Computed values

r2SCAN meta-GGA run on Ca3YNP2 (#71), -1.5% uniaxial strain parallel to [001] finished: electron effective mass = 0.29 mₑ
DFT (PBEsol) run on K2NiH4 (#139) finished: electron effective mass = 0.97 mₑ
r2SCAN meta-GGA run on Ag3PS4 (Pmn21) finished: electron effective mass = 0.25 mₑ
r2SCAN meta-GGA run on Mg2Hg2SSe3 (#160) finished: electron effective mass = 0.08 mₑ
r²SCAN+rVV10 run on C6H18SSi2 (#15), P = 6 GPa finished: electron effective mass = 0.62 mₑ
MS1 run on C2H7N3O2 (#2) finished: electron effective mass = 3.37 mₑ
DFT-LDA run on In3GaSe4 (#156) (remark: doubtful: the gap is so narrow that the bands may be inverted) finished: electron effective mass = 0.06 mₑ
DFT (PBEsol) run on MgCd3Te4 (I-42m), -0.75% biaxial strain in the (110) plane finished: electron effective mass = 0.09 mₑ
HSE06+D3 run on C8H18As2O4 (C2/m), at 2 GPa (remark: doubtful) finished: electron effective mass = 2.86 mₑ
rVV10 run on TiCl2 (#42), +0.5% (010) biaxial strain (remark: doubtful) finished: electron effective mass = 1.24 mₑ
HSE06+D3(BJ) run on YBrClI (P-1), +1% uniaxial strain along [010] finished: electron effective mass = 1.09 mₑ
HSE06 hybrid DFT run on Al2B4As3PSb2 (#8), -1.5% uniaxial strain parallel to [010] finished: electron effective mass = 0.31 mₑ
HSE06+D3 run on C4H6O2Se2 (#2), same cell size and shape as C4H6O2S2 (remark: doubtful) finished: electron effective mass = 3.28 mₑ
r2SCAN meta-GGA run on CdC2N2S2 (#15), same cell size and shape as CaC2N2S2 finished: electron effective mass = 0.77 mₑ
rVV10 run on C6H6Se4 (#4), P = 0.5 GPa finished: electron effective mass = 2.42 mₑ
TASK run on BeHg3S4 (#215) finished: electron effective mass = 0.17 mₑ
HISS run on CH4N2Se (#26), [100], [001] shear strain component = +1.8% finished: electron effective mass = 1.62 mₑ
PBEsol+D3(BJ) run on K3Rb3H4Br2 (#5) finished: electron effective mass = 0.62 mₑ
DFT (PBEsol) run on Nb2O5 (#51), -2% (001) biaxial strain finished: electron effective mass = 0.51 mₑ [measured: Nb2O5 (α): electron mass = 4 m_e (oxygen-deficient, n-type, Seebeck effect)]
DFT-LDA run on 4H-GeC, -1.5% uniaxial strain parallel to [0001] (remark: doubtful: the result may have an error that comes from the set-up or the analysis) finished: electron effective mass = 0.38 mₑ
rVV10 run on Sn4H8N2S2 (#15) finished: electron effective mass = 0.62 mₑ
LMBJ run on ScBiO4 (#65) finished: electron effective mass = 0.37 mₑ
r2SCAN meta-GGA run on In4AlP4Sb (#44), P = 4 GPa finished: electron effective mass = 0.13 mₑ
MS1 run on ullmannite-type IrBiSe, +1.6% uniaxial strain parallel to [111] finished: electron effective mass = 0.42 mₑ
vdW-DF2 run on Rb2SrZn2S4 (#12) finished: electron effective mass = 0.26 mₑ
DFT (PBEsol) run on AlPO2Se2 (#1) finished: electron effective mass = 0.82 mₑ
HLE16 run on ZnSb2O6 (C2/m) finished: electron effective mass = 0.33 mₑ
HSE06 hybrid DFT run on LuSiO (#166) (remark: doubtful) finished: electron effective mass = 0.27 mₑ
HSE06 hybrid DFT run on CdAl4Sb4O (#160) finished: electron effective mass = 0.11 mₑ
r2SCAN meta-GGA run on PbZn3SSe3 (#25), +0.5% uniaxial strain parallel to [010] finished: electron effective mass = 0.28 mₑ
DFT-LDA run on SrPtF6 (Fm-3m), +1.5% biaxial strain in the (001) plane (remark: doubtful) finished: electron effective mass = 1.46 mₑ
HSE06 hybrid DFT run on BaSrTl4S4 (P2/m) (remark: doubtful) finished: electron effective mass = 0.35 mₑ